Simulation summary

When In4BAs3Sb2 in R3m (+1.5% biaxial strain in the (11-20) plane, other dimensions held) is calculated with BEEF-vdW, the elastic strain energy is 4.289 meV atom⁻¹ and the mean biaxial stress (tension positive) is 1.559 GPa.
When Ru<sub>2</sub>NiAl<sub>2</sub> in I4mm, tetragonal is calculated with revTPSS, the electronic density of states near the Fermi level (within about 0.2 eV) is 1.063 states/eV per atom.
When Cs<sub>2</sub>Ca<sub>2</sub>H<sub>2</sub>Cl<sub>3</sub>F in Cmcm, orthorhombic is calculated with SevenNet-0+D3(BJ) (machine-learned potential), the E<sub>form</sub> is -2.0 eV atom⁻¹.
We ran DFT (r2SCAN) on Mn<sub>6</sub>C<sub>2</sub>O in Cmmm, orthorhombic and found that its average volume per atom is 11 Å³ per atom.
When Nb3Cr in P63/mmc is calculated with DFT-PBEsol (remark: without LO-TO splitting), the highest optical phonon frequency at Γ is 372 1/cm.
When Al<sub>2</sub>InGa<sub>5</sub>As<sub>7</sub>Sb in Pm, monoclinic is calculated with MACE-MPA-0 (machine-learned potential), the average volume per atom is 25 Å³ per atom.
We ran MACE-MPA-0 (machine-learned potential) on Ti<sub>5</sub>In<sub>4</sub>Si in P4/mmm, tetragonal and found that its arithmetic mean of the Voigt and Reuss shear moduli is 48.21 GPa, its aggregate Young's modulus Y (VRH) is 125.0 GPa, its C<sub>11</sub> is 157.7 GPa, its C<sub>12</sub> is 60.06 GPa, its C<sub>13</sub> is 82.90 GPa and its C<sub>33</sub> is 154.0 GPa.
When Y2Mo2O7 in Fd-3m (+1.6% uniaxial strain along [001]) is calculated with DFT-PBEsol, the electronic density of states near the Fermi level (within about 0.4 eV) is 0.303 states/eV per atom, the spin polarization near E<sub>F</sub> is 84.10 %, the largest on-site spin moment is 1.077 μB, the elastic strain energy is 2.228 meV atom⁻¹ and the applied uniaxial stress (σ > 0 for tension) is 3.848 GPa.